Simulation summary

| compound | space group | case | theory | remark | result |
|---|---|---|---|---|---|
| TaPtIn intermetallic | F4̄3m | - | r²SCAN | - | compression modulus 175 GPa |
| WPt5 | R32 | neutral Pt vacancy (next to 9 Pt and 3 W), 24-atom cell | r²SCAN | - | D(E) averaged from about 0.4 eV below to about 0.4 eV above E_F 0.802 states/eV per atom |
| Ta₂MoGa intermetallic | P4/mmm | (110) surface plane, 4.7 Å slab | r²SCAN | - | surface energy 2.1 J/m2 |
| BaCa3Al8 | Cm | Sn substituting for Al (site 2 of 4), 1 in 24 | PET-OMat-S (machine-learned potential) | - | ΔE_sub -0.3 eV |
| rutile MoO2 | P42/mnm | (110) surface, 3.5 Å film | PET-MAD-S 1.6 (machine-learned potential) | - | surface energy 1.7 J/m2 |
| CaAsP₂ | P1̄ | - | GGA-PBEsol | - | volume 20 Å³ per atom |
| francium potassium chromium oxide FrK₂CrO₄ | I4̄2m | - | HSE | - | net magnetic moment μ 0.1 μ_B/atom |
| chalcocyanite (copper(II) sulfate) | - | neutral Cu vacancy, calculated in a cell of 48 atoms | r2SCAN+D3(BJ)-ATM | not the ground state | net magnetic moment of the simulation cell (spin only) 9 μ_B; maximum local spin moment 0.879 μ_B |
| radium silicide Ra₂Si | Fm3̄m | (111) surface plane, 9.3 Å slab | r²SCAN | - | E_vac − E_CBM 1.9 eV |
| cadmium magnesium zinc oxide Cd₂MgZnO₄ | P1 | - | DFT-LDA | doubtful: it includes the strain energy of another functional's geometry | formation energy referenced to the Cm phases of CdZnO₂ and CdMgO₂ 0.754 meV/atom |
| cadmium tin selenide CdSn₄Se₅ | I4/m | (100) surface plane, 18.6 Å slab | WC | - | E_vac − E_VBM 4.3 eV |
| WPd₆Zn intermetallic | P4/mmm | neutral W-on-Zn antisite, calculated in a cell of 32 atoms | HSE | - | D(E) averaged from about 0.4 eV below to about 0.4 eV above E_F 0.555 states/eV per atom |
| tantalum niobium nitride Ta₃Nb₄N₇ | P3m1 | Bi substitutional on Ta (site 3 of 3), 16.7% Bi substitution | vdW-DF2 | doubtful | net magnetic moment of the simulation cell (spin only) 0.148 μ_B; maximum local spin moment 0.034 μ_B |
| HfVZrCrN₄ | Pmm2 | - | HISS | doubtful: the cell and its end members may not have kept one structure | formation energy referenced to the Pmmm phases of Hf₂ZrCrN₄ and V₂ZrCrN₄ -49.14 meV/atom |
| CaAg2GaS4 | I-42m | (100) surface, 13.6 Å film | r²SCAN | - | work function 6.4 eV |
| lithium niobite (LiNbO₂) | - | vanadium substitutional on Nb, substituted fraction x = 1/8 | DFT-LDA | doubtful: it includes the strain energy of another functional's geometry | ΔE_sub 0.3 eV |
| Nb5Ru3 | P4/mmm | neutral Nb vacancy (site 3 of 3), 32-atom cell | HISS | - | D(E) averaged from about 0.4 eV below to about 0.4 eV above E_F 0.572 states/eV per atom |
| lanthanum iridium boride LaIr₄B₄ | P4₂/n | (001) surface plane, 7.9 Å slab | rev-vdW-DF2 | - | work function 4.6 eV |
| V₃W₂Mo₃ intermetallic | Immm | (100) surface plane, 4.6 Å slab | HISS | - | theoretical band-gap energy 0.0 eV |
| Li4Sr4BiSb3 | I4mm | - | PET-MAD-S 1.6 (machine-learned potential) | - | compression modulus 33 GPa |
| strontium platinum silver germanide Sr₂Pt₃AgGe₄ | C222 | Si substitutional on Ge (site 3 of 3), substituted fraction x = 1/12 | HSE | - | D(E) averaged from about 0.4 eV below to about 0.4 eV above E_F 0.354 states/eV per atom |
| Ni2Ge | P63/mmc | Sn substituting for Ge, 1 in 12 | TM | - | D(E) averaged from about 0.4 eV below to about 0.4 eV above E_F 0.580 states/eV per atom |
| La2Ir5B4 | Fmmm | Ru substituting for Ir (site 2 of 3), 1 in 15 | HSE | doubtful: it includes the strain energy of another functional's geometry | ΔE_sub -0.1 eV |
| Ba8SiGeBr8 | P-1 | - | r2SCANh | doubtful: it includes the strain energy of another functional's geometry | formation energy referenced to the C2/m phases of Ba₄SiBr₄ and Ba₄GeBr₄ -0.012 meV/atom |